Simulation summary

Q: What does r²SCAN+rVV10 give for a gain peak (mostly the antisymmetric N-C stretch of CH3 bonded to N) in the infrared difference spectrum (after less before, reacting groups only, field normal to the surface, 20 cm-1 line width) of the step N-H* + Hf(NMe2)4 → N-Hf(NMe2)3* + HNMe2 on β-Si3N4(10-10) with 4.5 NH2 and 4.5 NH per nm² (1.3 nm² cell) (remark: such values missed their lab check in r2SCAN+rVV10; the product may have lower forms)?
A: The harmonic frequency is 1178 cm^-1.

Q: What does PBEsol give for the band of the bend of SiH bonded to two Cl and Si (the lower in wavenumber of 2 such; one mode per cell) at the reacting site after the step SiH2Cl2(g) → SiHCl2* + H* (at an adatom and the nearest rest atom (bare Si and bare Si)) on clean Si(111)-2 × 2 bearing adatoms (1.5 nm² cell) (remark: the product may have lower forms)?
A: The harmonic frequency is 693 cm^-1.

Task: estimate the rev-vdW-DF2 result for the band of the symmetric Zr-O stretch of OH bonded to In and Zr (one mode per cell) at the reacting site after the step O-ZrCl3* + H2O → O-ZrCl2(OH)* + HCl (earlier: ZrCl4 binds at O-H and loses Cl as HCl) on amorphous InGaZnO4 with 6.9 OH per nm² (1.2 nm² cell) (remark: such values missed their lab check in r2SCAN+rVV10; one small patch, and a learned potential made the glass; other bonds also changed, which the equation doesn't show; the product may have lower forms; less sure, as it couples to atoms that were held).
Answer: harmonic frequency 532 cm^-1

Q: What does HSE06-D3(BJ) give for the band of the Si-O stretch of OH bonded to Si (mixed with the bend of OH bonded to Si; motion of the slab's own bonds; 6 modes per cell) at the reacting site before the step O-H* + SiMe3(NMe2) → O-SiMe3* + HNMe2 on α-cristobalite SiO2(101) with 4.9 single silanols per nm² (1.6 nm² cell) (remark: such values missed their lab check in r2SCAN+rVV10)?
A: The harmonic vibrational frequency (intensity-weighted average) is 925 cm^-1.

Task: estimate the PBEsol result for the band of the antisymmetric Hf-O stretch of O bonded to three Hf (mixed with the skeletal bend at Hf bonded to seven O; antisymmetric Hf-O stretch of O bonded to two Hf; one mode per cell) at the reacting site before the step (O)2HfCl2* + H2O → (O)2HfCl(OH)* + HCl (earlier: HfCl4 binds at O-H and loses Cl as HCl, then the grafted group loses Cl as HCl to another O-H) on hydroxylated monoclinic HfO2(-111), with 2.3 terminal OH and 2.3 bridging OH per nm² (1.3 nm² cell) (remark: such values missed their lab check in r2SCAN+rVV10; less sure, as it couples to atoms that were held).
Answer: harmonic frequency 608 cm^-1

Q: What does r²SCAN+rVV10 give for the band of the symmetric Ta-Cl stretch of Cl bonded to Ir and Ta (one mode per cell) at the reacting site after the step TaCl5 → TaCl4* + Cl* on pristine Ir(111) (1.0 nm² cell) (remark: such values missed their lab check in r2SCAN+rVV10; the product may have lower forms)?
A: The harmonic frequency is 309 cm^-1.

Q: What does rev-vdW-DF2 give for the band of the O-H stretch of weakly hydrogen-bonded OH bonded to Al (one mode per cell) at the reacting site after the step O-H* + HfCl4 → O-HfCl3* + HCl on hydroxylated α-Al2O3(1-102) slab bearing 4.1 terminal and 4.1 bridged OH per square nanometer of surface (1.2 nm² cell) (remark: such values missed their lab check in r2SCAN+rVV10; the product may have lower forms)?
A: The harmonic frequency is 3709 cm^-1.

Q: What does r²SCAN+rVV10 give for the band of the wag of CH2 bonded to three Mo (one mode per cell) at the reacting site after the step Me* → CH2* + H* (earlier: Me is adsorbed alone) on pristine Mo(110) (1.1 nm² cell) (remark: such values missed their lab check in r2SCAN+rVV10; the product may have lower forms)?
A: The harmonic frequency is 669 cm^-1 and the ω_harm (D in place of H) is 536 cm^-1.